| compound | space group | system | method | remark | ionization potential (IP) [eV] |
|---|---|---|---|---|---|
| InGaAlAs3 | P3m1 | (11-20) surface, 6.2 Å film | PBEsol+D3(BJ) | - | 5.11 |
| ordered In2S1.5Se1.5 | Pm, No. 6 | 2D form, 1 layer | EV93 | doubtful | 4.62 |
| ReSeTe | - | sheet | HISS+SOC | - | 5.44 |
| ZnSnSbBi(11-20) surface | R3m, No. 160 | 4.5 Å film | LDA | - | 4.91 |